Computed values

DFT-PBEsol run on MgCd3Te4 in C2/m finished: DOS within ~0.2 eV of EF = 0.407 states/eV per atom
DFT (LDA) run on Ti₂TaW₃ in P3m1 finished: DOS within ~0.2 eV of EF = 1.101 states/eV per atom